{"compound": "(111)Si/SiO2 structure", "system": "Si atom (bonded to 1 H at 1.50 Å and 4 O at 1.65 to 1.78 Å; bonded to the added H; 5.1 Å into the amorphous SiO2 from the other interface) at interstitial H (charge -1; 6.0 Å into the amorphous SiO2 from the interface) in a stack", "method": "HSE06 ΔSCF", "remark": "atoms' shifts narrowly missed their lab check; one small model of the interface; the frozen core made Si's shifts 12% too large in test molecules; includes this model's interface dipole", "core-level Si 2p binding-energy shift (relative to the mean line inside the Si without the defect) [eV]": 1.80}
{"compound": "SiO2/4H-SiC stack with (0001) and (000-1) interfaces", "system": "Si atom (bonded to 3 C at 1.90 to 1.96 Å and 1 Si at 2.49 Å; 1.9 Å from the defect's centre; 6.4 Å into the 4H-SiC from the interface at the C face (000-1) of 4H-SiC) at a C vacancy (charge -2; 6.4 Å into the 4H-SiC from the interface at the Si face (0001) of 4H-SiC) in a stack", "method": "HSE06 ΔSCF", "remark": "atoms' shifts narrowly missed their lab check; one small model of the interface; the frozen core made Si's shifts 12% too large in test molecules", "core-level Si 2p binding-energy shift (relative to the mean line inside the 4H-SiC without the defect) [eV]": -1.76}
{"compound": "HfSiO4 (hafnium silicate)", "space_group": "I41/amd", "system": "silicon-on-hafnium antisite adjacent to an yttrium substitutional on hafnium, charge -1, atom: Si with 5 O at 1.72 to 1.98 Å and 1 Si at 2.59 Å, part of the defect", "method": "PBEsol ΔSCF on r2SCAN geometries", "remark": "such values missed their lab check; the frozen core may make Si's shifts 10 to 20% too large", "core-level Si 2p binding-energy shift (relative to the perfect crystal) [eV]": 1.99}
{"compound": "film of HfO2 on nitrided-SiO2/Si(001)", "system": "Si atom (bonded to 1 F at 1.59 Å, 1 O at 1.64 Å and 2 Si at 2.34 Å; bonded to the added F; 0.5 Å into the Si from the Si/SiO2 interface at the channel's upper face) at a Si dangling bond (backed by two Si and one O) with added F (charge 0; 0.2 Å into the amorphous SiO2 from the Si/SiO2 interface at the channel's upper face) in a stack", "method": "r2SCAN ΔSCF on HSE06 geometries", "remark": "atoms' shifts narrowly missed their lab check; one small model of the interface; the frozen core made Si's shifts 12% too large in test molecules", "core-level Si 2p binding-energy shift (relative to the mean line inside the Si without the defect) [eV]": 1.97}
{"compound": "orthorhombic Hf0.5Zr0.5O2(100) on amorphous SiO2", "system": "Si atom (bonded to 3 O at 1.63 to 1.65 Å and 1 Si at 2.39 Å; 1.4 Å from the defect's centre; 4.1 Å into the amorphous SiO2 from the interface) at an O vacancy (charge 0; 3.0 Å into the amorphous SiO2 from the interface) in a stack", "method": "r2SCAN ΔSCF on HSE06 geometries", "remark": "atoms' shifts narrowly missed their lab check; one small model of the interface; the alloy is an ordered stand-in; the frozen core made Si's shifts 12% too large in test molecules", "core-level Si 2p binding-energy shift (relative to the mean line inside the amorphous SiO2 without the defect) [eV]": -0.80}
{"compound": "(001)Si/Si4O5N2 structure", "system": "Si atom (bonded to 1 O at 1.68 Å and 3 Si at 2.32 to 2.36 Å; bonded to the added O; 1.0 Å into the Si from the interface) at a Si dangling bond (backed by three Si, a centre of the Pb family) with added OH (charge 0; 0.7 Å into the Si from the interface) in a stack", "method": "r2SCAN ΔSCF on HSE06 geometries", "remark": "atoms' shifts narrowly missed their lab check; one small model of the interface; the frozen core made Si's shifts 12% too large in test molecules", "core-level Si 2p binding-energy shift (relative to the mean line inside the Si without the defect) [eV]": 0.62}
{"compound": "film of SiO2 on (001) Si0.75Ge0.25 fully strained to Si", "system": "Si atom (bonded to 1 H at 1.48 Å, 2 O at 1.64 to 1.65 Å and 1 Si at 2.31 Å; bonded to the added H; 0.2 Å into the Si0.75Ge0.25 from the interface) at interstitial H (charge 0; spin moment 1 μB; 0.6 Å into the amorphous SiO2 from the interface) in a stack", "method": "PBEsol ΔSCF on HSE06 geometries", "remark": "atoms' shifts narrowly missed their lab check; one small model of the interface; the alloy is an ordered stand-in; the mean of any spin-split line; includes a wider rearrangement of the stack; the frozen core made Si's shifts 12% too large in test molecules", "core-level Si 2p binding-energy shift (relative to the mean line inside the Si0.75Ge0.25 without the defect) [eV]": 1.72}